Computed values

formula  case  theory  remark  result
the reaction Al(C2H5)3* → Al(C2H5)2* + C2H5* on Al-terminated θ-CuAl2(001) precovered with 2.2 Me-amd per nm²  1.83 nm² cell, Me-amd: N,N'-dimethylacetamidinate  rev-vdW-DF2  the layer has a lower arrangement that the search missed; the barrier may be too high, as the path starts above the reactants' lowest state; the saddle has no imaginary mode on a rigid slab; the layer rearranges into a higher form than its reference, and a lower one may exist  d(Al–C) at the transition state for the bond being cleaved 2.66 Å; Q_ads^TS (Bader, net) -0.50 e; ΔE_ZPE‡ for the forward reaction 0.03 eV
GaN(10-10), with one NH2 on each top Ga and one H on each top N  band of the antisymmetric N-H stretch of weakly hydrogen-bonded NH2 bonded to Ga (2 modes per cell) at the reacting site before the step N-H* + SiMe3(NMe2) → N-SiMe3* + HNMe2, 1.0 nm² cell  r2SCAN+rVV10  -  mean internuclear distance r of the bonds taking part in the stretch 1.017 Å; axial component of the bond's Cartesian interatomic force constant 40.3 eV/Å²
c-Ge (Fd-3m) at a substitutional V doping level of 3.4×10²⁰ cm⁻³ (atomic fraction 0.781%)  periodic array of neutral dopants, at the undoped r2SCAN lattice, no spin-orbit coupling, conduction band edge taken at L  TASK on r2SCAN geometries  not checked against measurements  depth of EF below the valence-band edge for rigid undoped-host bands with the same hole count 0.235 eV; D(EF) for rigid bands of the pure host at matched hole density 2.3e+21 per eV per cm³
amorphous In-Ga-Zn oxide (In:Ga:Zn = 2:1:1)  In atom (bonded to 4 O; 3.02 Å from the defect) at interstitial H (charge +1; as a hydroxyl; nearest metals Zn at 2.6 Å, In at 2.7 Å, In at 3.0 Å, In at 3.0 Å and In at 3.0 Å)  r²SCAN  such values missed their lab check, which had only other elements; a learned potential made the glass; includes a lasting rearrangement of the glass  ¹¹⁵In nuclear quadrupole coupling constant (C_Q) 246 MHz; EFG tensor asymmetry 0.30